LaB2O4Br [P-1] | r2SCAN | volume 14.1 A^3/atom
ZnCdTe2(11-20) [P3m1], 8.8 Å slab | PBEsol | surface energy σ 0.24 J/m^2